Simulation summary

ωB97M-V//r2SCAN+rVV10 gives the reaction H(g) + H* → H2(g) (abstraction by a radical) at a surface N adatom on H-covered GaN(0001)-2×2 with N adatoms (1.05 nm² cell) (remark: r2SCAN+rVV10 missed its lab check on barriers) a transition-state energy relative to the adsorbed state of 0.55 eV, a transition-state energy relative to the separated reactants of 0.63 eV, an Eb,rev referenced to the adsorbed products of 0.25 eV and an effective energy barrier including the desorption step (largest climb from any state to any later state) of 0.63 eV.
PBEsol on r2SCAN geometries gives vacancy-mediated migration of Cu in C1 Ti1 (Fm-3m) (substitutional on the C site, paired with V_C) (remark: not checked against measurements) a solute–vacancy binding energy (positive = attractive) of 0.09 eV.
ωB97M-V//ωB97X-D3(BJ) gives gaseous RuMeF3⁺ (doublet, rearranged, cation of: trifluoro(methyl)ruthenium) (remark: a ground state's spin is unsure; spin-contaminated; lacks the spin-orbit correction) an Eel(quartet) − Eel(doublet) of 0.44 eV.
r2SCAN+rVV10 predicts that a rearranged form of bare β-Si3N4(0001), after replacing 2 N by 3 O at 5.3 places per nm² (cell area 1.50 nm²) (remark: a rebuilt layer, which a real surface needn't reach; from a provisional projection; the slab may be too thin) has an average ICOHP of the O-Si bonds for added O coordinated to 2 Si of -8.80 eV and an ICOBI-derived mean bond order of O–Si bonds formed by added O having 2 Si in the first coordination shell of 0.75.
HSE06-D3(BJ)//r2SCAN+rVV10 gives the reaction Cu* + 2 Cl* + 2 HI(g) → Cu vacancy + CuI2(g) + 2 HCl(g) at a top Cu atom (originally bonded to 4 Cl) on CuCl2(001) (1.67 nm² cell) (remark: r2SCAN+rVV10 missed its lab check on which materials etch; a lower magnetic state may exist; its electronic state is in doubt) a ΔE_overall per atom removed of 2.86 eV.
HSE06 hybrid DFT gives interstitial O complexed with a Ti-on-Hf substitution in Hf1 O2 (Pca21) (lowest-energy configuration for each charge state) (remark: not checked against measurements) a lowest of the three principal elastic dipole components, charge -2, Fermi level pinned to the VBM (positive = lattice dilation) of -1.9 eV, a middle of the three eigenvalues of the elastic dipole P, charge state q = -2, Fermi level pinned at the VBM, P > 0 for expansion of 7.4 eV and an elastic dipole tensor, max. principal value (q = -2, EF at VBM, > 0 for expansion) of 17.9 eV.
transition-state theory on r2SCAN+rVV10 gives the etch step *AlCl + *OH + HCl(g) → *AlCl-Cl + H2O(g) (HCl turning OH into H2O) on chlorinated α-Al2O3(0001), with 5.1 terminal Cl and 5.1 bridging OH per nm² (cell area 1.37 nm²) (remark: not checked against measurements) a log10 of the rate of passing over the activation barrier in s⁻¹ per available site, gas reactant at 1 Torr, 25 °C of -18.0, a log10 of the rate of passing over the activation barrier in s⁻¹ per available site, gas reactant at 1 Torr, 250 °C of -9.4, a log10 of the rate of passing over the activation barrier in s⁻¹ per available site, gas reactant at 1 Torr, 600 °C of -4.8, a log10 of the unimolecular rate constant in s⁻¹ at 25 °C, adsorbed state to transition state of -10.9 and a log10 of the unimolecular rate constant in s⁻¹ at 250 °C, adsorbed state to transition state of -1.1.
r2SCAN meta-GGA gives 1.5×10²¹ cm⁻³ Al-doped Si3Ge (P-4m2 host, Ge-site dopant fraction 12.5%) (ordered alloy, periodically repeated neutral dopants, lattice constants fixed at the undoped r2SCAN values, no SOC) (remark: the same calculation in HSE06 missed its lab check) a rigid-band m*_opt of the dopant-free host at matched hole concentration of 0.373 mₑ and a rigid-band unscreened plasma energy of the pristine host at equal hole density of 2.36 eV.